Calculated properties

[r2SCAN-D4//PBE0-D3(BJ)] the gas-phase reaction B(OMe)3 → BH(OMe)2 + HCHO (remark: not checked against measurements): one-step enthalpy of the transition state relative to the reactants at 298 K = 295.4 kJ/mol
[ωB97M(2)//PBE0-D3(BJ)] the gas-phase reaction Ru(EtCp)Et(CO)2 → Ru(EtCp)H(CO)2 + C2H4 (remark: not checked against measurements): one-step enthalpy of the transition state relative to the reactants at 298 K = 200.2 kJ/mol